Computed values

r²SCAN gives Ga2SbP (space group I-42d) a density of 5.027 g/cm³, a mean distance to the nearest neighbour of 2.446 Å, a lattice constant a of 5.795 Å, a lattice constant c of 11.49 Å and a mean distance from the P site to its 4 nearest neighbours of 2.384 Å. r²SCAN predicts that W2NiAl3 (space group #166) has a density of 10.32 g/cm³, a mean distance to the nearest neighbour of 2.503 Å, a lattice constant a of 4.990 Å, a lattice constant c of 11.36 Å and a mean distance from the W site to its 16 nearest neighbours of 2.889 Å. r²SCAN predicts that Ag2CdZrO4 (space group I-4) has a density of 6.093 g/cm³, a mean distance to the nearest neighbour of 2.095 Å, a lattice constant a of 5.152 Å, a lattice constant c of 9.924 Å and a mean distance from the Ag site to its 4 nearest neighbours of 2.353 Å. r²SCAN predicts that Al3Rh2 (space group #164) has a density of 6.237 g/cm³, a mean distance to the nearest neighbour of 2.500 Å, a lattice constant a of 4.159 Å, a lattice constant c of 5.096 Å and a mean distance from the Rh site to its 11 nearest neighbours of 2.650 Å. r²SCAN gives Al5P2As3 (space group Imm2) a density of 3.195 g/cm³, a mean distance to the nearest neighbour of 2.401 Å, a lattice constant a of 3.959 Å, a lattice constant b of 19.79 Å, a lattice constant c of 5.594 Å and a mean distance from the Al site to its 4 nearest neighbours of 2.424 Å. r2SCAN+rVV10 gives W2SnSe3S2Te (space group #8) a density of 7.299 g/cm³, a mean distance to the nearest neighbour of 2.515 Å, a lattice constant a of 17.50 Å, a lattice constant b of 3.417 Å, a lattice constant c of 7.372 Å and a β of the conventional cell of 109.2 °. r²SCAN gives Ag2CdPbS4 (space group #121) a density of 5.433 g/cm³, a mean distance to the nearest neighbour of 2.540 Å, a lattice constant a of 5.822 Å, a lattice constant c of 11.97 Å and a mean distance from the Pb site to its 4 nearest neighbours of 2.546 Å. r²SCAN predicts that TaCo2Al2 (space group #69) has a density of 8.667 g/cm³, a mean distance to the nearest neighbour of 2.528 Å and a mean distance from Ta to its 12 nearest neighbours of 2.861 Å.